Calculated properties

Pt6Cd3Ag (space group Pm) / PET-MAD-S 1.6 (machine-learned potential) / bulk modulus 157 GPa
NaAlP2Se4S2 (space group P1) / PET-MAD-S 1.6+D3(BJ) (machine-learned potential) / shear modulus (Hill average) 16.26 GPa / Young's modulus (Hill average) 40.83 GPa / highest zone-centre vibration of the computed cell 521.6 cm⁻¹ / energy of mixing from NaAlP2Se6 and NaAlP2S6 in the C2 structure 5.574 meV/atom / Poisson's ratio (Hill average) 0.255